Simulation summary

Task: estimate the rev-vdW-DF2//r2SCAN+rVV10 result for the reaction O-H* + Ru(EtCp)2 → O-Ru(EtCp)* + EtCpH (Ru(EtCp)2 = bis(ethylcyclopentadienyl)ruthenium) at a full inhibitor layer of acetylacetone (enol) (bound by Hacac + OH* → C5H7O2* + H2O; 3.0 per nm²) on hydroxylated (1̄11) surface of monoclinic ZrO₂, with 4.5 bridging OH groups per nm² (1.33 nm² cell) (remark: not checked against measurements; from a constrained structure, not a true saddle).
Answer: transition-state energy (relative to the separated reactants) 4.95 eV, activation barrier (from the adsorbed state) 5.56 eV and shift of the transition-state energy by the inhibitor (inhibited less uninhibited surface, each at its best site) 4.06 eV